First-principles data

- CaC2-type BaO₂, shear strain of +3.6% between the [001] and [110] directions: DFT-HSE06 computed min. direct gap 3.849 eV